Computed values

Q: What does PBEsol give for trigonal LaAu2CdGa2 (space group P-3m1) (uniaxially strained by +3% along [0001], zero transverse strain)?
A: The DOS within ~0.2 eV of EF is 0.505 states/eV per atom and the uniaxial stress (tension positive) is 2.792 GPa.

Task: estimate the PBEsol result for hexagonal CaNi2Ga (space group P63/mmc).
Answer: DOS within ~0.2 eV of EF 0.619 states/eV per atom, Voigt–Reuss–Hill shear modulus 34.64 GPa, Young's modulus (Voigt–Reuss–Hill average) 89.58 GPa, single-crystal elastic constant C11 182.2 GPa, single-crystal elastic constant C12 80.01 GPa and single-crystal elastic constant C13 22.07 GPa

Task: estimate the HSE06 result for Hf6ZrTiO2 (space group P4/mmm).
Answer: DOS within ~0.2 eV of EF 0.502 states/eV per atom

Q: What does PBEsol give for NiAs-type PtSn?
A: The DOS within ~0.2 eV of EF is 0.366 states/eV per atom and the average Fermi velocity is 9.678 10⁵ m/s.

Task: estimate the HSE06 result for CoPtCu5 (space group R3m).
Answer: DOS within ~0.2 eV of EF 0.295 states/eV per atom, spin polarization near the Fermi level -17.27 % and largest local spin magnetic moment μ_spin 2.230 μB

Q: What does PBEsol give for orthorhombic Ca2LiAuIn4 (space group Amm2)?
A: The DOS within ~0.2 eV of EF is 0.357 states/eV per atom.

Q: What does WC give for rock-salt CdTe (uniaxially strained by +1.6% along [001], zero transverse strain)?
A: The DOS within ~0.2 eV of EF is 0.499 states/eV per atom and the average Fermi velocity is 5.505 10⁵ m/s.

Task: estimate the PBEsol result for Mo2Al3 (space group I4/mmm) (+2.4% biaxial strain in the (001) plane).
Answer: DOS within ~0.2 eV of EF 0.515 states/eV per atom, E(ε) − E(0) 12.08 meV/atom and average in-plane stress (tensile positive) 5.149 GPa